First-principles data

Calculations on CoPd2Ge8 in P-1, No. 2 with r2SCAN yield a crystallographic density Dx of 7.276 g/cm^3, a mean nearest-neighbour distance of 2.369 Å, a length of lattice vector a of 4.791 Å, a b-axis lattice constant of 5.906 Å, a c-axis length of 7.486 Å and an average Ge nearest-neighbor distance of 2.350 Å. Calculations on Ca2Pb2Te3S in I4/mmm with r2SCAN yield a crystallographic density Dx of 5.918 g/cm^3, a mean nearest-neighbour distance of 3.071 Å, a length of lattice vector a of 6.360 Å, a c-axis length of 12.62 Å, an average distance from Te to its 6 nearest neighbors of 3.200 Å and an average distance from S to its 6 nearest neighbors of 3.095 Å. Calculations on SnPt2STe4Se in Cm, No. 8 with r2SCAN+D3(BJ) yield a crystallographic density Dx of 8.101 g/cm^3, a mean nearest-neighbour distance of 2.594 Å, a length of lattice vector a of 20.34 Å, a b-axis lattice constant of 3.944 Å, a c-axis length of 5.777 Å and an angle between the a and c axes of the conventional cell of 90.65 deg. With r2SCAN+D3(BJ), we obtain for Bi6Te3S5 in Cm, No. 8 a crystallographic density Dx of 7.259 g/cm^3, a mean nearest-neighbour distance of 2.833 Å, a length of lattice vector a of 26.16 Å, a b-axis lattice constant of 4.184 Å, a c-axis length of 7.547 Å and an angle between the a and c axes of the conventional cell of 95.45 deg. With PBEsol, we obtain for SrMgZnCuSi2 in C2/m a crystallographic density Dx of 4.430 g/cm^3, a mean nearest-neighbour distance of 2.576 Å, a length of lattice vector a of 16.47 Å, a b-axis lattice constant of 4.163 Å, a c-axis length of 7.213 Å and an angle between the a and c axes of the conventional cell of 115.8 deg. With r2SCAN, we obtain for Rh2SnPb3 in Fmm2 a crystallographic density Dx of 12.14 g/cm^3, a mean nearest-neighbour distance of 2.858 Å, an average distance from Sn to its 15 nearest neighbors of 3.328 Å and an average distance from Pb to its 15 nearest neighbors of 3.334 Å. With PBEsol, we obtain for Fe3Co8Pd2 in C2/m, No. 12 a crystallographic density Dx of 9.600 g/cm^3, a mean nearest-neighbour distance of 2.432 Å, a length of lattice vector a of 14.83 Å, a b-axis lattice constant of 3.557 Å, a c-axis length of 5.605 Å and an angle between the a and c axes of the conventional cell of 94.79 deg. With r2SCAN+D3(BJ), we obtain for Ta2WTe3S3 in Cm, No. 8 a crystallographic density Dx of 8.297 g/cm^3, a mean nearest-neighbour distance of 2.530 Å, a length of lattice vector a of 14.01 Å, a b-axis lattice constant of 3.481 Å, a c-axis length of 9.339 Å and an angle between the a and c axes of the conventional cell of 115.8 deg.